[r2SCAN] tetragonal KSrAsO4·8H2O (space group I41md) (remark: signs depend on the cell's orientation): piezoelectric stress coefficient (e15) = 0.00 C/m², piezoelectric stress coefficient (e31) = -0.05 C/m², piezoelectric stress coefficient (e33) = -0.05 C/m²
[r2SCAN] monoclinic K3VO(CO3)(O2)2 (space group Cm) (remark: signs depend on the cell's orientation): piezoelectric stress coefficient (e11) = -0.05 C/m², piezoelectric stress coefficient (e12) = -0.19 C/m², piezoelectric stress coefficient (e13) = 0.15 C/m², piezoelectric stress coefficient (e15) = 0.12 C/m², piezoelectric stress coefficient (e24) = -0.06 C/m², piezoelectric stress coefficient (e26) = -0.15 C/m²